First-principles data

HSE06 on r2SCAN geometries predicts that a Ga atom (neighbours O at 1.83, 1.84 and 1.86 Å; nearest metal Ga at 3.11 Å; 2.56 Å from the defect) with the most spin in its sphere at an O vacancy holding one H (charge 0; as H on metal; the missing O was bonded to 3 Ga; nearest metals Ga at 1.6 Å, Ga at 2.2 Å, Ga at 2.6 Å, Ga at 2.8 Å and Ga at 3.1 Å) in amorphous ternary oxide containing indium and gallium in a mole ratio of 1 to 2 (remark: not checked against measurements; a learned potential made the glass; this method's Ga and In couplings were 30 to 70% too small in two measured radicals; the isotropic part lacks core polarization; this form is never the stable one in HSE06) has an a_iso for ⁶⁹Ga of 1362 MHz, a principal ⁶⁹Ga hyperfine coupling constant of smallest magnitude of 1304 MHz, a principal ⁶⁹Ga HFCC (middle in magnitude) of 1308 MHz and a gallium-69 principal hyperfine parameter A of largest magnitude of 1473 MHz. LAK on r2SCAN geometries gives a Ga atom (neighbours O at 1.87, 1.89 and 1.90 Å; nearest metal Zn at 2.77 Å; 1.71 Å from the defect) with the most spin in its sphere at an O vacancy holding one H (charge 0; as H on metal; the missing O was bonded to 2 Ga and 1 Zn; nearest metals Ga at 1.7 Å, Ga at 2.0 Å, Zn at 2.1 Å, Zn at 2.5 Å and Zn at 3.4 Å) in amorphous ternary oxide containing gallium and zinc in a mole ratio of 1 to 2 (remark: not checked against measurements; a learned potential made the glass; the isotropic part lacks core polarization; this form is never the stable one in HSE06) an a_iso for ⁶⁹Ga of 2223 MHz, a principal ⁶⁹Ga hyperfine coupling constant of smallest magnitude of 2155 MHz, a principal ⁶⁹Ga HFCC (middle in magnitude) of 2155 MHz and a gallium-69 principal hyperfine parameter A of largest magnitude of 2360 MHz. LAK on r2SCAN geometries predicts that a Ga atom (neighbours O at 1.82, 1.83 and 1.84 Å; nearest metal Ga at 2.80 Å; 1.68 Å from the defect) at an O vacancy with one H 2.5 Å away (charge 0; as H on metal; the missing O was bonded to 2 Ga and 1 Zn; the metals nearest to the vacant site are Ga at 1.7 Å, Ga at 1.8 Å, Zn at 2.4 Å, Ga at 2.9 Å and Ga at 3.1 Å) in amorphous ternary oxide containing gallium and zinc in a mole ratio of 5 to 1 (remark: not checked against measurements; a learned potential made the glass; the isotropic part lacks core polarization; this form is never the stable one in HSE06) has an a_iso for ⁶⁹Ga of 493 MHz, a principal ⁶⁹Ga hyperfine coupling constant of smallest magnitude of 436 MHz, a principal ⁶⁹Ga HFCC (middle in magnitude) of 441 MHz and a gallium-69 principal hyperfine parameter A of largest magnitude of 602 MHz. LAK on r2SCAN geometries predicts that the metal with the most spin at an O vacancy holding one H (charge 0; with one electron trapped on metals) in amorphous InGaZnO4 of low density (4.75 g/cm³) (remark: not checked against measurements; a learned potential made the glass; the isotropic part lacks core polarization; such forms are almost never the stable ones; most sites may ionize in a larger cell) has a mean isotropic ⁶⁹Ga hyperfine coupling constant over 5 sites where that is Ga of 2577 MHz, a lowest isotropic hyperfine coupling of gallium-69 over 5 sites where that is Ga of 1703 MHz, a highest ⁶⁹Ga Fermi-contact hyperfine coupling across 5 sites where that is Ga of 4351 MHz and a ⁶⁹Ga isotropic hyperfine constant a_iso, 1σ over 5 sites where that metal is Ga of 1050 MHz. HSE06 on r2SCAN geometries predicts that a Ga atom (neighbours O at 1.83, 1.87, 1.88 and 1.93 Å; nearest metal Ga at 2.93 Å; 4.08 Å from the defect) at an O vacancy holding one H (charge 0; as H on metal; the missing O was bonded to 1 Ga and 3 Zn; nearest metals Zn at 1.8 Å, Zn at 2.0 Å, Ga at 2.2 Å, Zn at 2.5 Å and Zn at 3.2 Å) in amorphous In-Ga-Zn oxide (In:Ga:Zn = 1:3:6) (remark: not checked against measurements; a learned potential made the glass; this method's Ga and In couplings were 30 to 70% too small in two measured radicals; the isotropic part lacks core polarization; this form is never the stable one in HSE06) has an a_iso for ⁶⁹Ga of 157 MHz, a principal ⁶⁹Ga hyperfine coupling constant of smallest magnitude of 148 MHz, a principal ⁶⁹Ga HFCC (middle in magnitude) of 148 MHz and a gallium-69 principal hyperfine parameter A of largest magnitude of 175 MHz. LAK on r2SCAN geometries gives a Ga atom (neighbours O at 1.82, 1.85, 1.88 and 1.88 Å; nearest metal Ga at 2.90 Å; 3.18 Å from the defect) at an O vacancy with one H 2.5 Å away (charge 0; as H on metal; the missing O was bonded to 3 Ga; the metals nearest to the vacant site are Ga at 1.8 Å, Ga at 1.8 Å, Ga at 2.5 Å, Ga at 3.1 Å and Ga at 3.4 Å) in Ga2O3 (amorphous) (remark: not checked against measurements; a learned potential made the glass; the isotropic part lacks core polarization; this form is never the stable one in HSE06) an a_iso for ⁶⁹Ga of 89.0 MHz, a principal ⁶⁹Ga hyperfine coupling constant of smallest magnitude of 84.0 MHz, a principal ⁶⁹Ga HFCC (middle in magnitude) of 85.0 MHz and a gallium-69 principal hyperfine parameter A of largest magnitude of 97.0 MHz. LAK on r2SCAN geometries gives a Ga atom (neighbours O at 1.83, 1.83, 1.89 and 1.90 Å; nearest metal Ga at 3.15 Å; 4.43 Å from the defect) at an O vacancy holding one H (charge 0; as H on metal; the missing O was bonded to 2 Ga and 1 Zn; nearest metals Ga at 1.8 Å, Ga at 1.8 Å, Zn at 1.9 Å, Zn at 3.3 Å and Zn at 3.4 Å) in amorphous Ga-Zn oxide (Ga:Zn = 1:5) (remark: not checked against measurements; a learned potential made the glass; it may ionize in a larger cell; the isotropic part lacks core polarization; this form is never the stable one in HSE06) an a_iso for ⁶⁹Ga of 42.0 MHz, a principal ⁶⁹Ga hyperfine coupling constant of smallest magnitude of 40.4 MHz, a principal ⁶⁹Ga HFCC (middle in magnitude) of 40.9 MHz and a gallium-69 principal hyperfine parameter A of largest magnitude of 44.6 MHz. r2SCAN gives a Ga atom (neighbours O at 1.84, 1.89, 1.94, 2.04 and 2.04 Å; nearest metal Zn at 2.83 Å; 4.02 Å from the defect) at an O vacancy with one H 2.0 Å away (charge 0; as H on metal; the missing O was bonded to 2 Ga and 1 Zn; the metals nearest to the vacant site are Ga at 1.6 Å, Zn at 2.1 Å, Ga at 2.3 Å, Ga at 3.1 Å and Zn at 3.1 Å) in amorphous indium gallium zinc oxide with an atomic ratio of In:Ga:Zn = 1:2:1 (remark: not checked against measurements; a learned potential made the glass; this method's Ga and In couplings were 30 to 70% too small in two measured radicals; the isotropic part lacks core polarization; this form is never the stable one in HSE06) an a_iso for ⁶⁹Ga of 27.1 MHz, a principal ⁶⁹Ga hyperfine coupling constant of smallest magnitude of 24.9 MHz, a principal ⁶⁹Ga HFCC (middle in magnitude) of 25.5 MHz and a gallium-69 principal hyperfine parameter A of largest magnitude of 31.0 MHz. HSE06 on r2SCAN geometries predicts that a Ga atom (neighbours O at 1.84, 1.92, 1.92 and 2.13 Å; H at 1.70 Å; nearest metal Zn at 3.08 Å; 1.69 Å from the defect) at an O vacancy holding one H (charge 0; as H on metal; the missing O was bonded to 1 In, 1 Ga and 1 Zn; nearest metals Ga at 1.7 Å, Zn at 1.9 Å, In at 2.5 Å, In at 3.7 Å and In at 3.9 Å) in amorphous indium gallium zinc oxide with an atomic ratio of In:Ga:Zn = 2:1:1 (remark: not checked against measurements; a learned potential made the glass; it may ionize in a larger cell; this method's Ga and In couplings were 30 to 70% too small in two measured radicals; the isotropic part lacks core polarization; this form is never the stable one in HSE06) has an a_iso for ⁶⁹Ga of 286 MHz, a principal ⁶⁹Ga hyperfine coupling constant of smallest magnitude of 272 MHz, a principal ⁶⁹Ga HFCC (middle in magnitude) of 273 MHz and a gallium-69 principal hyperfine parameter A of largest magnitude of 312 MHz.